First-principles data

Hf5Zr3 [Pmm2] was studied in r²SCAN, where its volume equals 22.8 Å³/atom.
Within r2SCAN+rVV10, Sc5Te6 [P-3m1] is found to have a volume of 27.2 Å³/atom.
Within r²SCAN, Mg3Ba5 [P4/mmm] is found to have a volume of 48.8 Å³/atom.
Within r²SCAN, Pd8AlGe2 [C2/m] is found to have a volume of 15.0 Å³/atom.
Yb5Pd2 [C2/c] was studied in r²SCAN, where its volume equals 27.3 Å³/atom.
Pd2IrCa8 [C2/m] was studied in r²SCAN, where its volume equals 28.4 Å³/atom.
Within r²SCAN, InLiCs2F6 [Fm-3m] is found to have a volume of 16.4 Å³/atom.
Within r²SCAN, TiHfO4 [P1] is found to have a volume of 11.2 Å³/atom.